Q: What does HISS give for V_O in a-In-Ga-Zn-O (In:Ga:Zn = 2:1:1) (Fermi level at the conduction band edge, relative to ½O2) (remark: a learned potential made the glass; not checked against measurements)?
A: The standard deviation over samples of the minimum E_form plus long-range migration barrier, charge state +2 is 0.26 eV.